First-principles data

With r²SCAN, we obtain for SrTh₄(AsO₄)₆ in P1, triclinic a magnetic moment per atom of 0.0 μB/atom. Calculations on Nd₄Si₂PO₈Cl in P2₁/m, monoclinic with r²SCAN (remark: 4f moments left out) yield a magnetic moment per atom of 0.0 μB/atom. With r²SCAN, we obtain for Li₄CaIn₂GeTe₄S₄ in P4̄2m, tetragonal a magnetic moment per atom of 0.0 μB/atom. With r²SCAN+rVV10, we obtain for Na₂Pd₅AlI₂Cl₂ in I4/mmm, tetragonal a magnetic moment per atom of 0.0 μB/atom. With r²SCAN, we obtain for RhZr2Te6 in P-3m1 a magnetic moment per atom of 0.0 μB/atom. With r²SCAN, we obtain for Zr₆O in P3̄1m, trigonal a magnetic moment per atom of 0.0 μB/atom. Calculations on Y7GeW8O32 in P1 with r²SCAN+U (remark: the magnetic order is undecided) yield a magnetic moment per atom of 0.0 μB/atom. With r²SCAN, we obtain for Ti₂₄Ge₅N₂₁ in P3m1, trigonal a magnetic moment per atom of 0.0 μB/atom. Calculations on Ti₁₃Rh₄Pt₁₅N₆ in Pm3̄m, cubic with GGA-PBEsol yield a magnetic moment per atom of 0.0 μB/atom. Calculations on TmYBi₂ in R3̄m, rhombohedral with r²SCAN (remark: 4f moments left out) yield a magnetic moment per atom of 0.0 μB/atom. With GGA-PBEsol, we obtain for Sc₂MoSi₂ in P4/mbm, tetragonal a magnetic moment per atom of 0.0 μB/atom. With r²SCAN, we obtain for CaPd₃O₄ in Pm3̄n, cubic a magnetic moment per atom of 0.0 μB/atom. Calculations on PtTlPb in F-43m with r²SCAN yield a magnetic moment per atom of 0.0 μB/atom. Calculations on Zr₂TiGeO₈ in I4̄2m, tetragonal with r²SCAN yield a magnetic moment per atom of 0.0 μB/atom. With HSE06, we obtain for Mg₇Zn₃Ni₅O₁₅ in Imm2, orthorhombic a magnetic moment per atom of 0.0 μB/atom. Calculations on FeGaSiO₅ in Pnma, orthorhombic with r²SCAN yield a magnetic moment per atom of 0.0 μB/atom.